{"compound": "an antiparallel bilayer of GaSe-type InS on ZrSe2 in AbC BaaB stacking", "system": "sites lettered from the bottom, anions in capitals, strained to a common lattice", "method": "HSE06-D3(BJ) on r2SCAN+rVV10 geometries", "remark": "not checked against measurements; sensitive to the layer spacing, which this method didn't relax", "energy relative to AbC AccA stacking [meV per unit cell]": 14.21}
{"compound": "bilayer of GaSe-type GaInS2 (S-In-Ga-S from the bottom) on ZrS2 in AbC BaaB stacking", "system": "registry given bottom first, anions in caps, strained to a shared lattice constant a", "method": "LDA", "remark": "not checked against measurements", "energy relative to AbC AccA stacking [meV per unit cell]": 21.11, "interlayer spacing between the facing atomic planes [Å]": 2.916, "electrostatic potential step (vacuum above minus below) [mV]": 357.5, "interlayer shear mode of rigid layers [cm-1]": 12.1, "interlayer breathing mode of rigid layers [cm-1]": 33.1}
{"compound": "bilayer of GaSe-type Ga2SSe (Se-Ga-Ga-S from the bottom) on PtSe2 midway between AbC AccA and AbC BaaB stacking", "system": "registry given bottom first, anions in caps, strained to a shared lattice constant a", "method": "r2SCAN+rVV10", "remark": "not checked against measurements", "energy relative to AbC AccA stacking [meV per unit cell]": 13.99, "interlayer spacing between the facing atomic planes [Å]": 3.329, "electrostatic potential step (vacuum above minus below) [mV]": -81.0}